Simulation summary

non-crystalline In-Ga oxide of metal composition In:Ga = 1:5, O atom (bonded to 3 Ga; 3.27 Å from the defect) at interstitial H (charge +1; as a hydroxyl; nearest metals Ga at 2.4 Å, Ga at 2.6 Å, In at 2.7 Å, Ga at 2.9 Å and Ga at 3.6 Å)
functional: DFT-r2SCAN
remark: such values missed their lab check; a learned potential made the glass
¹⁷O QCC (C_Q): 4.70 MHz
electric field gradient asymmetry parameter: 0.72

superlattice of alternating (111) layers of perovskite SrTiO3 and BaTiO3, 1:3 cation layers per repeat, no external stress
functional: r2SCAN+rVV10
remark: not checked against measurements
energy measured from the phase-separated perovskites 0.25 SrTiO3 + 0.75 BaTiO3: 25.9 meV per formula unit

hydroxylated m-HfO2(-111) with 2.3 terminal and 2.3 bridging OH groups per nm², band of the antisymmetric Hf-O stretch of O bonded to two Hf (mixed with the antisymmetric Hf-O stretch of O bonded to three Hf; one mode per cell) at the reacting site after the step O-H* + O-HfCl3* → (O)2HfCl2* + HCl (earlier: HfCl4 binds at O-H and loses Cl as HCl), 1.3 nm² surface cell
functional: r2SCAN+rVV10
remark: such values missed their lab check in r2SCAN+rVV10; the product may have lower forms
harmonic normal-mode frequency: 822 1/cm
harmonic vibrational frequency upon H-to-D isotopic substitution: 822 1/cm

cubic Sc2O3, H at an interstitial site, each chemical potential set to the energy per atom of the pure element
functional: DFT-HSE06
remark: a lower state may be missing; not checked against measurements
defect formation enthalpy with the Fermi energy at midgap: 0.07 eV
defect charge state q (E_F at midgap): 1 e
defect formation energy ΔH_D,q (q = +1, E_F = E_V): -2.78 eV
defect formation energy ΔH_D,q (q = -1, E_F = E_V): 4.83 eV